Relaxed structures from a DFT study of these cases, among others:
- a bilayer of α-In2Se3-type Al2Se3 (fourfold side down) in AbBcA BcCaB stacking; sites lettered from the bottom, anions in capitals
- a bilayer of α-In2Se3-type Al2Se3 (fourfold side down) in AbBcA CaAbC stacking; sites lettered from the bottom, anions in capitals
- a bilayer of α-In2Se3-type Al2Se3 (fourfold side down) midway between AbBcA BcCaB and AbBcA CaAbC stacking; sites lettered from the bottom, anions in capitals
- a bilayer of α-In2Se3-type Al2Se3 (fourfold side down) in AbBcA AbBcA stacking; sites lettered from the bottom, anions in capitals
- a bilayer of α-In2Se3-type Al2Se3 (fourfold side down) sliding from AbBcA BcCaB to AbBcA CaAbC stacking; sites lettered from the bottom, anions in capitals
- a bilayer of α-In2Se3-type Al2Se3 (fourfold side down) with its upper layer shifted 1/6 of the cell's long diagonal from AbBcA AbBcA stacking; sites lettered from the bottom, anions in capitals
- a bilayer of α-In2Se3-type Al2Se3 (fourfold side down) with its upper layer shifted 5/12 of the cell's long diagonal from AbBcA AbBcA stacking; sites lettered from the bottom, anions in capitals
- a bilayer of α-In2Se3-type Al2Se3 (fourfold side down) with its upper layer shifted 7/12 of the cell's long diagonal from AbBcA AbBcA stacking; sites lettered from the bottom, anions in capitals

They can include metastable forms, forms that only their symmetry keeps from distorting, and reference structures, such as a clean host or a free molecule. Many lattices were held, and may come from another functional.

A free-standing sheet (4 Al and 6 Se atoms), relaxed in r2SCAN+rVV10:
10
Lattice="3.2459 -1.874 0 3.2459 1.874 0 0 0 30" pbc="T T F"
Se 0 0 6.807
Al 2.164 0 7.922
Se 2.164 0 10.223
Al 4.328 0 11.808
Se 0 0 13.015
Se 0 0 16.985
Al 2.164 0 18.1
Se 2.164 0 20.401
Al 4.328 0 21.987
Se 0 0 23.193

A free-standing sheet (4 Al and 6 Se atoms), relaxed in r2SCAN+rVV10 with the layers' lateral shift held:
10
Lattice="3.2459 -1.874 0 3.2459 1.874 0 0 0 30" pbc="T T F"
Se 0.053 0 6.966
Al 2.216 0 8.08
Se 2.155 0 10.381
Al 4.282 0 11.967
Se 6.442 0 13.173
Se 1.143 0 16.828
Al 3.302 0 17.942
Se 3.23 0 20.242
Al 5.358 0 21.829
Se 1.033 0 23.035

A free-standing sheet (4 Al and 6 Se atoms), relaxed in r2SCAN+rVV10:
10
Lattice="3.2459 -1.874 0 3.2459 1.874 0 0 0 30" pbc="T T F"
Se 0 0 7.127
Al 2.164 0 8.242
Se 2.164 0 10.543
Al 4.328 0 12.128
Se 0 0 13.335
Se 2.164 0 16.666
Al 4.328 0 17.78
Se 4.328 0 20.081
Al 0 0 21.667
Se 2.164 0 22.873

A free-standing sheet (4 Al and 6 Se atoms), relaxed in r2SCAN+rVV10 with the layers' lateral shift held:
10
Lattice="3.2459 -1.874 0 3.2459 1.874 0 0 0 30" pbc="T T F"
Se 6.466 0 7.099
Al 2.139 0 8.213
Se 2.169 0 10.514
Al 4.35 0 12.1
Se 0.024 0 13.307
Se 2.679 0 16.695
Al 4.846 0 17.808
Se 4.875 0 20.109
Al 0.563 0 21.696
Se 2.725 0 22.902

A free-standing sheet (4 Al and 6 Se atoms), relaxed in r2SCAN+rVV10 with the layers' lateral shift held:
10
Lattice="3.2459 -1.874 0 3.2459 1.874 0 0 0 30" pbc="T T F"
Se 6.488 0 7.056
Al 2.16 0 8.171
Se 2.164 0 10.472
Al 4.331 0 12.058
Se 0.005 0 13.265
Se 3.248 0 16.736
Al 5.413 0 17.85
Se 5.408 0 20.151
Al 1.08 0 21.737
Se 3.244 0 22.944

A free-standing sheet (4 Al and 6 Se atoms), relaxed in r2SCAN+rVV10 with the layers' lateral shift held:
10
Lattice="3.2459 -1.874 0 3.2459 1.874 0 0 0 30" pbc="T T F"
Se 0.013 0 7.072
Al 2.177 0 8.186
Se 2.161 0 10.488
Al 4.317 0 12.074
Se 6.48 0 13.28
Se 3.81 0 16.72
Al 5.973 0 17.834
Se 5.944 0 20.135
Al 1.604 0 21.722
Se 3.769 0 22.929

A free-standing sheet (4 Al and 6 Se atoms), relaxed in r2SCAN+rVV10:
10
Lattice="3.2459 -1.874 0 3.2459 1.874 0 0 0 30" pbc="T T F"
Se 0 0 7.113
Al 2.164 0 8.227
Se 2.164 0 10.528
Al 4.328 0 12.113
Se 0 0 13.319
Se 4.328 0 16.681
Al 0 0 17.794
Se 0 0 20.095
Al 2.164 0 21.681
Se 4.328 0 22.888

A free-standing sheet (4 Al and 6 Se atoms), relaxed in r2SCAN+rVV10 with the layers' lateral shift held:
10
Lattice="3.2459 -1.874 0 3.2459 1.874 0 0 0 30" pbc="T T F"
Se 6.442 0 6.962
Al 2.115 0 8.076
Se 2.174 0 10.377
Al 4.371 0 11.962
Se 0.046 0 13.169
Se 5.342 0 16.832
Al 1.019 0 17.946
Se 1.101 0 20.245
Al 3.304 0 21.833
Se 5.464 0 23.039

A free-standing sheet (4 Al and 6 Se atoms), relaxed in rev-vdW-DF2:
10
Lattice="3.2604 -1.8824 0 3.2604 1.8824 0 0 0 30" pbc="T T F"
Se 0 0 6.787
Al 2.174 0 7.924
Se 2.174 0 10.249
Al 4.347 0 11.83
Se 0 0 13.061
Se 0 0 16.939
Al 2.174 0 18.078
Se 2.174 0 20.403
Al 4.347 0 21.985
Se 0 0 23.214

A free-standing sheet (4 Al and 6 Se atoms), relaxed in rev-vdW-DF2 with the layers' lateral shift held:
10
Lattice="3.2604 -1.8824 0 3.2604 1.8824 0 0 0 30" pbc="T T F"
Se 0.063 0 6.948
Al 2.236 0 8.085
Se 2.16 0 10.409
Al 4.294 0 11.992
Se 6.462 0 13.222
Se 1.162 0 16.779
Al 3.33 0 17.917
Se 3.237 0 20.241
Al 5.372 0 21.824
Se 1.028 0 23.054

A free-standing sheet (4 Al and 6 Se atoms), relaxed in rev-vdW-DF2:
10
Lattice="3.2604 -1.8824 0 3.2604 1.8824 0 0 0 30" pbc="T T F"
Se 0 0 7.115
Al 2.174 0 8.252
Se 2.174 0 10.577
Al 4.347 0 12.158
Se 0 0 13.388
Se 2.174 0 16.612
Al 4.347 0 17.75
Se 4.347 0 20.076
Al 0 0 21.657
Se 2.174 0 22.887

A free-standing sheet (4 Al and 6 Se atoms), relaxed in rev-vdW-DF2 with the layers' lateral shift held:
10
Lattice="3.2604 -1.8824 0 3.2604 1.8824 0 0 0 30" pbc="T T F"
Se 6.488 0 7.084
Al 2.141 0 8.221
Se 2.181 0 10.546
Al 4.374 0 12.127
Se 0.03 0 13.358
Se 2.683 0 16.643
Al 4.86 0 17.781
Se 4.901 0 20.106
Al 0.571 0 21.688
Se 2.743 0 22.917

A free-standing sheet (4 Al and 6 Se atoms), relaxed in rev-vdW-DF2 with the layers' lateral shift held:
10
Lattice="3.2604 -1.8824 0 3.2604 1.8824 0 0 0 30" pbc="T T F"
Se 6.513 0 7.043
Al 2.165 0 8.18
Se 2.175 0 10.505
Al 4.353 0 12.086
Se 0.008 0 13.316
Se 3.26 0 16.684
Al 5.435 0 17.822
Se 5.433 0 20.148
Al 1.087 0 21.729
Se 3.261 0 22.959

A free-standing sheet (4 Al and 6 Se atoms), relaxed in rev-vdW-DF2 with the layers' lateral shift held:
10
Lattice="3.2604 -1.8824 0 3.2604 1.8824 0 0 0 30" pbc="T T F"
Se 0.013 0 7.058
Al 2.186 0 8.195
Se 2.17 0 10.521
Al 4.337 0 12.101
Se 6.51 0 13.331
Se 3.827 0 16.669
Al 6 0 17.807
Se 5.969 0 20.132
Al 1.611 0 21.714
Se 3.785 0 22.944

A free-standing sheet (4 Al and 6 Se atoms), relaxed in rev-vdW-DF2:
10
Lattice="3.2604 -1.8824 0 3.2604 1.8824 0 0 0 30" pbc="T T F"
Se 0 0 7.085
Al 2.174 0 8.222
Se 2.174 0 10.547
Al 4.347 0 12.127
Se 0 0 13.357
Se 4.347 0 16.643
Al 0 0 17.78
Se 0 0 20.106
Al 2.174 0 21.687
Se 4.347 0 22.917

A free-standing sheet (4 Al and 6 Se atoms), relaxed in rev-vdW-DF2 with the layers' lateral shift held:
10
Lattice="3.2604 -1.8824 0 3.2604 1.8824 0 0 0 30" pbc="T T F"
Se 6.461 0 6.942
Al 2.115 0 8.079
Se 2.188 0 10.403
Al 4.397 0 11.985
Se 0.053 0 13.215
Se 5.348 0 16.786
Al 1.006 0 17.924
Se 1.115 0 20.247
Al 3.331 0 21.831
Se 5.501 0 23.06

A free-standing sheet (4 Al and 6 Se atoms), relaxed in optB86b-vdW:
10
Lattice="3.2573 -1.8806 0 3.2573 1.8806 0 0 0 30" pbc="T T F"
Se 0 0 6.787
Al 2.172 0 7.926
Se 2.172 0 10.25
Al 4.343 0 11.831
Se 0 0 13.063
Se 0 0 16.938
Al 2.172 0 18.078
Se 2.172 0 20.403
Al 4.343 0 21.984
Se 0 0 23.215

A free-standing sheet (4 Al and 6 Se atoms), relaxed in optB86b-vdW with the layers' lateral shift held:
10
Lattice="3.2573 -1.8806 0 3.2573 1.8806 0 0 0 30" pbc="T T F"
Se 0.063 0 6.945
Al 2.234 0 8.085
Se 2.157 0 10.408
Al 4.29 0 11.989
Se 6.456 0 13.222
Se 1.161 0 16.78
Al 3.327 0 17.92
Se 3.233 0 20.243
Al 5.367 0 21.826
Se 1.027 0 23.057

A free-standing sheet (4 Al and 6 Se atoms), relaxed in optB86b-vdW:
10
Lattice="3.2573 -1.8806 0 3.2573 1.8806 0 0 0 30" pbc="T T F"
Se 0 0 7.109
Al 2.172 0 8.248
Se 2.172 0 10.573
Al 4.343 0 12.152
Se 0 0 13.384
Se 2.172 0 16.617
Al 4.343 0 17.756
Se 4.343 0 20.081
Al 0 0 21.662
Se 2.172 0 22.893

A free-standing sheet (4 Al and 6 Se atoms), relaxed in optB86b-vdW with the layers' lateral shift held:
10
Lattice="3.2573 -1.8806 0 3.2573 1.8806 0 0 0 30" pbc="T T F"
Se 6.483 0 7.078
Al 2.14 0 8.218
Se 2.179 0 10.542
Al 4.369 0 12.122
Se 0.029 0 13.354
Se 2.681 0 16.647
Al 4.856 0 17.787
Se 4.896 0 20.111
Al 0.57 0 21.693
Se 2.74 0 22.924

A free-standing sheet (4 Al and 6 Se atoms), relaxed in optB86b-vdW with the layers' lateral shift held:
10
Lattice="3.2573 -1.8806 0 3.2573 1.8806 0 0 0 30" pbc="T T F"
Se 6.507 0 7.038
Al 2.164 0 8.177
Se 2.173 0 10.502
Al 4.349 0 12.082
Se 0.008 0 13.314
Se 3.257 0 16.687
Al 5.43 0 17.827
Se 5.428 0 20.152
Al 1.086 0 21.733
Se 3.257 0 22.964

A free-standing sheet (4 Al and 6 Se atoms), relaxed in optB86b-vdW with the layers' lateral shift held:
10
Lattice="3.2573 -1.8806 0 3.2573 1.8806 0 0 0 30" pbc="T T F"
Se 0.013 0 7.053
Al 2.184 0 8.192
Se 2.168 0 10.517
Al 4.332 0 12.097
Se 6.503 0 13.329
Se 3.824 0 16.672
Al 5.995 0 17.811
Se 5.963 0 20.137
Al 1.609 0 21.718
Se 3.782 0 22.949

A free-standing sheet (4 Al and 6 Se atoms), relaxed in optB86b-vdW:
10
Lattice="3.2573 -1.8806 0 3.2573 1.8806 0 0 0 30" pbc="T T F"
Se 0 0 7.081
Al 2.172 0 8.219
Se 2.172 0 10.545
Al 4.343 0 12.123
Se 0 0 13.355
Se 4.343 0 16.645
Al 0 0 17.784
Se 0 0 20.11
Al 2.172 0 21.69
Se 4.343 0 22.922

A free-standing sheet (4 Al and 6 Se atoms), relaxed in optB86b-vdW with the layers' lateral shift held:
10
Lattice="3.2573 -1.8806 0 3.2573 1.8806 0 0 0 30" pbc="T T F"
Se 6.454 0 6.939
Al 2.112 0 8.078
Se 2.187 0 10.402
Al 4.394 0 11.983
Se 0.053 0 13.215
Se 5.342 0 16.787
Al 1.004 0 17.927
Se 1.115 0 20.249
Al 3.329 0 21.832
Se 5.496 0 23.063

A free-standing sheet (4 Al and 6 Se atoms), relaxed in LDA:
10
Lattice="3.2142 -1.8557 0 3.2142 1.8557 0 0 0 30" pbc="T T F"
Se 0 0 6.87
Al 2.143 0 7.998
Se 2.143 0 10.302
Al 4.286 0 11.851
Se 0 0 13.074
Se 0 0 16.927
Al 2.143 0 18.057
Se 2.143 0 20.363
Al 4.286 0 21.913
Se 0 0 23.135

A free-standing sheet (4 Al and 6 Se atoms), relaxed in LDA with the layers' lateral shift held:
10
Lattice="3.2142 -1.8557 0 3.2142 1.8557 0 0 0 30" pbc="T T F"
Se 0.043 0 7.029
Al 2.186 0 8.157
Se 2.131 0 10.461
Al 4.251 0 12.011
Se 6.389 0 13.234
Se 1.122 0 16.768
Al 3.261 0 17.898
Se 3.197 0 20.203
Al 5.316 0 21.754
Se 1.032 0 22.976

A free-standing sheet (4 Al and 6 Se atoms), relaxed in LDA:
10
Lattice="3.2142 -1.8557 0 3.2142 1.8557 0 0 0 30" pbc="T T F"
Se 0 0 7.229
Al 2.143 0 8.357
Se 2.143 0 10.662
Al 4.286 0 12.21
Se 0 0 13.435
Se 2.143 0 16.567
Al 4.286 0 17.697
Se 4.286 0 20.003
Al 0 0 21.553
Se 2.143 0 22.776

A free-standing sheet (4 Al and 6 Se atoms), relaxed in LDA with the layers' lateral shift held:
10
Lattice="3.2142 -1.8557 0 3.2142 1.8557 0 0 0 30" pbc="T T F"
Se 6.4 0 7.191
Al 2.114 0 8.319
Se 2.151 0 10.624
Al 4.309 0 12.172
Se 0.026 0 13.396
Se 2.651 0 16.605
Al 4.797 0 17.736
Se 4.83 0 20.041
Al 0.557 0 21.592
Se 2.7 0 22.814

A free-standing sheet (4 Al and 6 Se atoms), relaxed in LDA with the layers' lateral shift held:
10
Lattice="3.2142 -1.8557 0 3.2142 1.8557 0 0 0 30" pbc="T T F"
Se 6.422 0 7.151
Al 2.136 0 8.279
Se 2.145 0 10.583
Al 4.291 0 12.131
Se 0.007 0 13.355
Se 3.216 0 16.646
Al 5.36 0 17.776
Se 5.355 0 20.082
Al 1.069 0 21.632
Se 3.212 0 22.855

A free-standing sheet (4 Al and 6 Se atoms), relaxed in LDA with the layers' lateral shift held:
10
Lattice="3.2142 -1.8557 0 3.2142 1.8557 0 0 0 30" pbc="T T F"
Se 0.012 0 7.17
Al 2.154 0 8.297
Se 2.139 0 10.602
Al 4.276 0 12.15
Se 6.418 0 13.374
Se 3.774 0 16.628
Al 5.916 0 17.757
Se 5.883 0 20.063
Al 1.588 0 21.613
Se 3.732 0 22.836

A free-standing sheet (4 Al and 6 Se atoms), relaxed in LDA:
10
Lattice="3.2142 -1.8557 0 3.2142 1.8557 0 0 0 30" pbc="T T F"
Se 0 0 7.199
Al 2.143 0 8.327
Se 2.143 0 10.632
Al 4.286 0 12.179
Se 0 0 13.403
Se 4.286 0 16.598
Al 0 0 17.727
Se 0 0 20.034
Al 2.143 0 21.583
Se 4.286 0 22.807

A free-standing sheet (4 Al and 6 Se atoms), relaxed in LDA with the layers' lateral shift held:
10
Lattice="3.2142 -1.8557 0 3.2142 1.8557 0 0 0 30" pbc="T T F"
Se 6.388 0 7.025
Al 2.102 0 8.153
Se 2.155 0 10.457
Al 4.319 0 12.006
Se 0.036 0 13.229
Se 5.298 0 16.772
Al 1.016 0 17.903
Se 1.093 0 20.207
Al 3.262 0 21.758
Se 5.403 0 22.98

A free-standing sheet (4 Al and 6 Se atoms), relaxed in r2SCAN+rVV10 with the layers' lateral shift held:
10
Lattice="3.2459 -1.874 0 3.2459 1.874 0 0 0 30" pbc="T T F"
Se 3.243 1.833 7.017
Al 2.161 -0.041 8.131
Se 2.164 0.008 10.432
Al 4.33 0.035 12.019
Se 3.25 -1.835 13.226
Se 3.249 0.416 16.776
Al 5.414 0.42 17.889
Se 5.408 0.484 20.19
Al 1.079 0.512 21.778
Se 3.243 0.51 22.984
